First-principles data

## diamond cubic Si (Fd-3m), interstitial Fe, in the lowest form on its migration path
PBEsol results
remark: the same calculation in r2SCAN missed its lab check
relaxation volume ΔV_rel of the 0 charge state: -1.7 Å3

## α-Ge, substitutional tellurium (TeGe)
r²SCAN with HSE06 band edges results
remark: an unsure finite-size correction; spin-orbit coupling matters here, and is left out; this method missed its lab check
(+2/+1) double donor level above the valence band: 0.43 eV
(+2/+1) double donor level below the conduction band: 0.33 eV
(+1/0) donor level above the valence band: 0.76 eV
(+1/0) donor level below the conduction band: 0.00 eV
experiment: Ge (Fd-3m): defect level below the conduction band 0.3 eV (for Te, donor, second of two levels), defect level below the conduction band 93 meV, or 0.093 eV (for Te, substitutional double donor, neutral state D0 (0/+)), defect level below the conduction band 300 meV, or 0.3 eV (for Te, substitutional donor), defect level below the conduction band 0.3 eV (for Te, donor, deeper of two levels)

## gas-phase reaction Se(NEt2)2 → Se(NHEt)(NEt2) + C2H4
ωB97M-V//PBE0-D3(BJ) results
remark: not checked against measurements
enthalpy of activation, ΔH‡, at T = 298 K for one step: 271.9 kJ/mol
single-step barrier height in Gibbs free energy at 298 K and 1 bar: 272 kJ/mol
single-step barrier height in Gibbs free energy at 500 K and 1 bar: 272 kJ/mol
single-step barrier height in Gibbs free energy at 700 K and 1 bar: 271 kJ/mol

## gas-phase dissociative ionization e⁻ + SiF2(NMe2) → SiF(NMe2)⁺ + F + 2 e⁻
PBE0-D3(BJ)//ωB97X-D3(BJ) results
remark: not checked against measurements
0 K thermochemical limit for the reaction: 13.23 eV

## BCl₂_ads on tungsten (110)
RPBE//rev-vdW-DF2 results
remark: the same calculation in rev-vdW-DF2 missed its lab check; some starts fell apart, so it may be short-lived
ΔEf (vs. HCl(g), BH₃(g), H₂(g)): -2.36 eV

## aqueous cleavage of the Ge-O bond of GeH(GeH3)2-OH (a cluster model of germanium) by H2O2 (keeping its O-O bond), 3 additional explicit H₂O, etchant at 1 mol L⁻¹, associative reaction path
ωB97M-V/SMD//B3LYP-D4 results
remark: this method missed its lab check
electronic energy of the reactant complex relative to the isolated reactants: -39.9 kJ/mol
ΔE_elec of TS1 (Ge–O formation, 2 H transfers) vs. separated reactants: 44.6 kJ/mol
ΔEel(separated reactants → intermediate adduct): 40.7 kJ/mol
electronic energy of the second transition state (Ge–O bond breaking with 2 hydrogen transfers) with respect to the isolated reactants: 41.5 kJ/mol
relative electronic energy of the product complex (separated reactants set to zero): -39.4 kJ/mol

## two-atom system of uncharged Sb and Pb in free space, lowest potential curve found, separated-atom asymptote set to zero
scalar-relativistic ωB97M-V results
remark: not checked against measurements
E_int at R = 0.9 Å: 578.3 eV
E_int at R = 1 Å: 367.2 eV
E_int at R = 1.1 Å: 234.3 eV

## elementary step Mo(CH₃)* + * → Mo* + CH₃* on Mo(321)
harmonic transition-state theory on RPBE//rev-vdW-DF2 results
remark: no saddle, as the path falls straight to the products
log10 k_fwd (s⁻¹) at 200 °C: 12.3
log10 k_fwd (s⁻¹) at 300 °C: 12.4
log10 k_fwd (s⁻¹) at 400 °C: 12.4
base-10 logarithm of the per-site reverse rate constant in s⁻¹ at 300 °C and unit coverages: 10.0

## Cu (111), bare, reaction Hf(NMe2)4 → Hf(NMe2)3* + NMe2* (Hf(NMe2)4 = tetrakis(dimethylamido)hafnium) at a full inhibitor layer of butylphosphonic acid (bound by BuPO3H2 → PC4H10O3* + ½ H2; 5.4 per nm²), less one molecule per cell,, A = 1.48 nm² per cell
rev-vdW-DF2//r²SCAN+rVV10 results
remark: not checked against measurements; a surface atom is drawn up, over an unknown barrier; from a constrained structure, not a true saddle; the inhibitors move aside, over an unknown barrier; the reference layer relaxed to a lower form
transition-state energy relative to the separated reactants: 3.02 eV
activation energy from the adsorbed state: 3.49 eV

## bare RuAl(110), C atom (in CO; bonded to O, and to 2 Ru and Al of the surface) of reacted Mo(CO)6 (split into C5MoO5 (on Al and Ru) and CO (on Al and Ru)), coverage 1.00 per nm²
PBEsol ΔSCF on r²SCAN+rVV10 geometries results
remark: not checked against measurements; other products may be lower
C 1s core-level shift (work function of the adsorbate-free surface added) with respect to C bound to O and Mo in gaseous molybdenum hexacarbonyl: -2.97 eV

## Pd₂Si(101̄0) surface (P6̄2m), outer planes as cut: Pd/Pd/Si/Pd at depths of 0.0/1.2/1.5/1.9 Å
r²SCAN+rVV10//rev-vdW-DF2 results
remark: not checked against measurements
γ_surf (at mid-range chemical potentials): 2.14 J/m^2

## amorphous In-Zn oxide (In:Zn = 1:5), O atom (bonded to 2 In and 2 Zn at 2.06 to 2.11 Å), defect-free, quenched sample 1
LAK on r²SCAN geometries results
remark: such values missed their lab check; a learned potential made the glass
¹⁷O quadrupolar coupling constant C_Q: -2.13 MHz

## two-atom system of uncharged S and In in free space, lowest-lying state found, classical elastic scattering, repulsive part of the interaction, vs. relative kinetic energy
scalar-relativistic Hartree-Fock results
remark: not checked against measurements
momentum-transfer cross section at 100 eV: 4.07 Å²
momentum-transfer cross section at 300 eV: 2.44 Å²
momentum-transfer cross section at 1000 eV: 1.30 Å²

## gas-phase dissociation pyrrolidine → C4H8N (SMILES [CH]1CCCN1) + H
ωB97M-V//ωB97X-D3(BJ) results
remark: not checked against measurements
D_0: 3.78 eV

## Rh (Fm3̄m), stretched along [100] with all other stress components relaxed to a constant 8 GPa hydrostatic pressure, stress and strain in excess of their hydrostatic values
PBEsol results
remark: past the first instability in r2SCAN
true tensile stress at 12.5% strain: 35.5 GPa
true tensile stress at 15% strain: 38.2 GPa
true tensile stress at 17.5% strain: 40.2 GPa
true tensile stress at 20% strain: 41.8 GPa
true tensile stress at 22.5% strain: 43.3 GPa
true tensile stress at 25% strain: 44.6 GPa

## the (334)[1-10] symmetric tilt grain boundary in C11b MoSi2
r2SCAN results
d_min(Mo-Mo): 2.70 Å
minimum Mo–Si separation: 2.39 Å
d_min(Si-Si): 2.37 Å

## β-Si3N4(0001) with 6.0 NH2 and 6.0 NH per nm², Hf atom (in C4H15HfN4; bonded to 3 N, and to 2 N of the surface) of the adsorbed product of the step N-Hf(NMe2)3* + N2H4 → N-Hf(NMe2)2(NHNH2)* + HNMe2 (earlier: Hf(NMe2)4 binds at N-H and loses NMe2 as HNMe2), coverage 0.67 per nm²
HSE06 ΔSCF on r²SCAN+rVV10 geometries results
remark: not checked against measurements; the product may have lower forms; less sure for a transition metal in a compound
Hf 4f7/2 binding energy shift relative to Hf bonded to 4 N in gas-phase Hf(NMe2)4: -1.14 eV

## Al₀.₂₅Ga₀.₇₅N(0001) with co-adsorbed H on surrounding sites, reaction Mg(C5H5)2(g) + NH2* → NH(MgC5H5)* + C5H6(g) (exchange with a surface group; the two bonds swap partners) at a surface Ga atom, three out of four top-layer atoms carry H, as does an Ga next to the site, 1.04 nm² simulation cell
ωB97M-V//r²SCAN+rVV10 results
remark: not checked against measurements; a higher saddle may lie on the way; one random arrangement of the alloy; the saddle covers only a later part of the step; the surface rearranged as it relaxed
energy barrier measured from the start of the path: 2.21 eV
transition-state energy relative to the separated reactants: 0.28 eV
activation energy of the reverse reaction starting from the adsorbed products: 0.75 eV

## CH₂C(CH)CH₂* → CH₂C(C)CH₂* + H* on the N-terminated ε-TaN(101̄1) surface
rev-vdW-DF2 results
remark: this method missed its lab check
activation barrier relative to the adsorbed reactant: 0.80 eV

## two-atom system of uncharged H and Os in free space, lowest-lying state found, classical elastic scattering, repulsive part of the interaction, vs. relative kinetic energy
scalar-relativistic PBE0 results
remark: not checked against measurements
momentum-transfer cross section at 100 eV: 1.18 Å²
momentum-transfer cross section at 300 eV: 0.589 Å²
momentum-transfer cross section at 1000 eV: 0.229 Å²
momentum-transfer cross section at 3000 eV: 0.0847 Å²

## gas-phase dissociation Co(MeCp)(CO)⁻ → Co(CO) + MeCp⁻
ωB97M-V//ωB97X-D3(BJ) results
remark: not checked against measurements; spin-contaminated
ΔE of dissociation at 0 K: 2.94 eV

## the reaction AlH2(Cp)* → AlH2* + (Cp)* on Al-terminated θ-CuAl2(001)
rev-vdW-DF2 results
remark: this method missed its lab check
activation barrier relative to the adsorbed reactant: 0.23 eV
ETS relative to the gas-phase reactant: -1.52 eV

## zincblende SiGe (F4̄3m), fluorine interstitial (Fᵢ), ordered alloy, lowest-energy configuration for each charge state
r2SCAN results
remark: the same atoms are lower as another defect; not checked against measurements
lowest eigenvalue of the elastic dipole tensor in charge state +1, with the Fermi level at the VBM (positive for lattice expansion): 4.2 eV
intermediate principal value of the elastic dipole tensor (positive = expansive) for charge state +1, Fermi level at the VBM: 4.4 eV
largest elastic dipole eigenvalue at charge +1, Fermi energy at the valence-band maximum (positive if the lattice expands): 16.9 eV

## tetragonal (P42/nmc) HfO2 with Y on 6.25% of the cation sites and Ta on 6.25% of the cation sites, clamped to the polar phase's (001) plane at 0% biaxial strain, in its own lowest orientation, one quasi-random Hf28Y2Ta2O64 cell
r2SCAN results
remark: not checked against measurements; the tetragonal cell is distorted, and is tetragonal only on average
mean optical dielectric constant: 4.69